At the r2SCAN+D3(BJ)-ATM level, Mg2GeO4 (Imma) shows an E_form of -2.55 eV per atom. At the PBEsol level, the (110) facet of HfPdAgAl (F-43m) (11.4 Å slab) shows a work function of 4.26 eV. At the PBEsol level, a (001)-oriented film of Ca8Mg2Rh (thickness ≈ 13 Å, indices referred to the ordered cell, Li substituted for the outermost Ca) shows a nearest-neighbor distance averaged over all atoms of 3.027 Å, a separation of the outermost nuclei along the surface normal of 11.14 Å and a substituent–host NN distance in the slab of 2.530 Å. According to PBEsol, BaIrRhCu (R3m) has a volume of 22.0 Å3/atom.